Calculated properties

Si(100)-(2×1):H with one H per dimer atom, tricarbonyl(trimethylenemethane)ruthenium adsorbed on a full inhibitor layer of butylphosphonic acid (bound by BuPO3H2 + H* → PC4H10O3* + H2; 5.1 per nm²), less one molecule per cell,, supercell area of 1.18 nm² by transition-state theory on rev-vdW-DF2//r2SCAN+rVV10 (remark: not checked against measurements; with estimated vibrations) -> log10 k_des (k_des in s⁻¹) for desorption of the intact molecule at 150 °C 12.9
α-cristobalite SiO2(101) slab terminated with chlorine at 4.9 atoms/nm², tricarbonyl(trimethylenemethane)ruthenium adsorbed, supercell area of 1.63 nm² by transition-state theory on optB88-vdW//r2SCAN+rVV10 (remark: not checked against measurements) -> log10 k_des (k_des in s⁻¹) for desorption of the intact molecule at 150 °C 11.3, log10 k_des (k_des in s⁻¹) for desorption of the intact molecule at 250 °C 12.5
a-Al2O3 with an OH site density of 7.2 sites/nm², tetrakis(dimethylamido)hafnium adsorbed on a full inhibitor layer of butylphosphonic acid (bound by BuPO3H2 + OH* → PC4H10O3* + H2O; 5.4 per nm²), supercell area of 1.11 nm² by transition-state theory on HSE06-D3(BJ)//r2SCAN+rVV10 (remark: not checked against measurements; one patch of a glass that a learned potential made; the reference layer relaxed to a lower form; the slab has a lower form; with estimated vibrations) -> log10 k_des (k_des in s⁻¹) for desorption of the intact molecule at 150 °C 12.5
NH2/NH-terminated amorphous Si3N4 (4.3 NH2/nm², 4.3 NH/nm²), tetraisopropoxohafnium adsorbed on a full inhibitor layer of acetic acid (bound by AcOH + NH2* → C2H3O2* + NH3; 4.3 per nm²), supercell area of 1.16 nm² by transition-state theory on ωB97M-V//r2SCAN+rVV10 (remark: not checked against measurements; crowded by its periodic images; one patch of a glass that a learned potential made; the slab has a lower form; with estimated vibrations) -> log10 k_des (k_des in s⁻¹) for desorption of the intact molecule at 150 °C 8.7, log10 k_des (k_des in s⁻¹) for desorption of the intact molecule at 250 °C 11.6
bare molybdenum(110), Mo(CO)6 adsorbed on a full inhibitor layer of bis(dimethylamino)dimethylsilane (bound by SiMe2(NMe2)2 → SiC6H17N2* + ½ H2; 2.0 per nm²), less one molecule per cell,, supercell area of 1.54 nm² by transition-state theory on optB88-vdW//r2SCAN+rVV10 (remark: not checked against measurements; with estimated vibrations) -> log10 k_des (k_des in s⁻¹) for desorption of the intact molecule at 150 °C 10.3, log10 k_des (k_des in s⁻¹) for desorption of the intact molecule at 250 °C 12.3
clean (100)-oriented TiN surface, tricarbonyl(2,3-dimethylbutadiene)ruthenium adsorbed on a full inhibitor layer of butylphosphonic acid (bound by BuPO3H2 → PC4H10O3* + ½ H2; 5.6 per nm²), less one molecule per cell,, supercell area of 1.78 nm² by transition-state theory on r2SCAN+rVV10 (remark: not checked against measurements; its electronic state is in doubt; with estimated vibrations) -> log10 k_des (k_des in s⁻¹) for desorption of the intact molecule at 150 °C 12.7
bare ruthenium(0001), tetrakis(dimethylamido)hafnium adsorbed on a full inhibitor layer of 1,3-dimethylimidazol-2-ylidene (bound by IMe → C5H7N2* + ½ H2; 3.8 per nm²), supercell area of 1.57 nm² by transition-state theory on optB88-vdW//r2SCAN+rVV10 (remark: not checked against measurements; with estimated vibrations) -> log10 k_des (k_des in s⁻¹) for desorption of the intact molecule at 150 °C 10.0, log10 k_des (k_des in s⁻¹) for desorption of the intact molecule at 250 °C 11.8, log10 k_des (k_des in s⁻¹) for desorption of the intact molecule at 350 °C 12.9
amorphous Ta2O5 with 4.7 OH per nm², tetrakis(dimethylamido)hafnium adsorbed on a full inhibitor layer of acetic acid (bound by AcOH + OH* → C2H3O2* + H2O; 3.9 per nm²), 1.27 nm² cell by transition-state theory on optB88-vdW//r2SCAN+rVV10 (remark: not checked against measurements; one patch of a glass that a learned potential made; the slab has a lower form; with estimated vibrations) -> log10 k_des (k_des in s⁻¹) for desorption of the intact molecule at 150 °C 10.2, log10 k_des (k_des in s⁻¹) for desorption of the intact molecule at 250 °C 12.8
bare tungsten(110), bis(tert-butylimido)bis(dimethylamido)molybdenum adsorbed on a full inhibitor layer of acetic acid (bound by AcOH → C2H3O2* + ½ H2; 7.4 per nm²), less one molecule per cell,, supercell area of 1.48 nm² by transition-state theory on optB88-vdW//r2SCAN+rVV10 (remark: not checked against measurements; with estimated vibrations) -> log10 k_des (k_des in s⁻¹) for desorption of the intact molecule at 150 °C 11.3, log10 k_des (k_des in s⁻¹) for desorption of the intact molecule at 250 °C 12.9
bare cobalt(0001), tricarbonyl(trimethylenemethane)ruthenium adsorbed on a full inhibitor layer of (dimethylamino)trimethylsilane (bound by SiMe3(NMe2) → SiC5H14N* + ½ H2; 2.0 per nm²), supercell area of 1.47 nm² by transition-state theory on rev-vdW-DF2//r2SCAN+rVV10 (remark: not checked against measurements; it binds more strongly between the inhibitors; rates may be too high at low temperature; with estimated vibrations) -> log10 k_des (k_des in s⁻¹) for desorption of the intact molecule at 150 °C 12.1
amorphous HfO2 with 6.7 OH per nm², tetrakis(dimethylamido)hafnium adsorbed on a full inhibitor layer of aniline (bound by aniline + OH* → C6H6N* + H2O; 4.2 per nm²), 1.19 nm² cell by transition-state theory on r2SCAN+rVV10 (remark: not checked against measurements; one patch of a glass that a learned potential made; with estimated vibrations) -> log10 k_des (k_des in s⁻¹) for desorption of the intact molecule at 150 °C 11.9
bare copper(111), (cyclopentadienyl)tris(dimethylamido)hafnium adsorbed on a full inhibitor layer of acetylacetone (enol) (bound by Hacac → C5H7O2* + ½ H2; 2.7 per nm²), supercell area of 1.48 nm² by transition-state theory on optB88-vdW//r2SCAN+rVV10 (remark: not checked against measurements; the inhibitors move aside, over an unknown barrier; with estimated vibrations) -> log10 k_des (k_des in s⁻¹) for desorption of the intact molecule at 150 °C 8.3, log10 k_des (k_des in s⁻¹) for desorption of the intact molecule at 250 °C 10.4, log10 k_des (k_des in s⁻¹) for desorption of the intact molecule at 350 °C 11.7
hydroxylated m-ZrO2(-111) surface (4.5 bridging OH/nm²), tetrakis(dimethylamido)hafnium adsorbed on a full inhibitor layer of acetic acid (bound by AcOH + OH* → C2H3O2* + H2O; 4.5 per nm²), less one molecule per cell,, supercell area of 1.33 nm² by transition-state theory on ωB97M-V//r2SCAN+rVV10 (remark: not checked against measurements; with estimated vibrations) -> log10 k_des (k_des in s⁻¹) for desorption of the intact molecule at 150 °C 12.2
clean (001) surface of C54-type TiSi2, tetrakis(dimethylamido)hafnium adsorbed on a full inhibitor layer of aniline (bound by aniline → C6H6N* + H*; 4.5 per nm²), supercell area of 1.57 nm² by transition-state theory on r2SCAN+rVV10 (remark: not checked against measurements; the slab has a lower form; with estimated vibrations) -> log10 k_des (k_des in s⁻¹) for desorption of the intact molecule at 150 °C 12.7
H-terminated Si0.5Ge0.5(100)-(2×1) (one H per dimer atom), (dimethylamino)trimethylsilane adsorbed, supercell area of 1.22 nm² by transition-state theory on HSE06-D3(BJ)//r2SCAN+rVV10 (remark: not checked against measurements; one random arrangement of the alloy) -> log10 k_des (k_des in s⁻¹) for desorption of the intact molecule at 150 °C 11.1, log10 k_des (k_des in s⁻¹) for desorption of the intact molecule at 250 °C 12.2, log10 k_des (k_des in s⁻¹) for desorption of the intact molecule at 350 °C 12.9